First-principles data

Crystal  Space group  System  Theory  Result
tetragonal Cu2S4SnZn  I-4  point defect Hf_{Cu} (site 1 of 2), substituted fraction x = 1/8  r2SCAN  cell parameter a 5.488 Å; c-axis lattice parameter 11.03 Å; average nearest-neighbor distance at the 4-coordinate dopant site 2.404 Å; change in cell volume per atom 4.804 %
tetragonal AlFe2  I4_1/amd  (110) facet, 3.8-Å-thick slab  r2SCAN  magnetization M 1.83 Bohr magnetons per atom